Calculated properties

MgIn$_2$Sn$_2$Sb$_2$ in R-3m, (01-12) slab
functional: r²SCAN
work function: 4.15 eV

TaRhCu in I4mm, (110) slab
functional: r²SCAN
work function: 4.94 eV

Ti$_3$N$_2$ in R-3c, (01-15) slab
functional: r²SCAN
work function: 3.18 eV

MnTe$_2$ in Pnnm, (120) slab
functional: r²SCAN
work function: 5.25 eV

MnIrGa in P6$_3$/mmc, (21-30) slab
functional: r²SCAN
work function: 4.27 eV

ReB2-type MnB$_2$ in P6$_3$/mmc, (10-11) slab
functional: r²SCAN
work function: 4.53 eV
expt.: MnB2 (P6/mmm): work function 4.14 eV (thermionic emission)

Mn$_4$Co$_4$Ni in P-3m1, (20-23) slab
functional: r²SCAN
work function: 3.74 eV

Zr$_2$Nb$_4$Mn$_7$ in R-3m, (11-26) slab, NSP calculation
functional: GGA-PBEsol
work function: 4.09 eV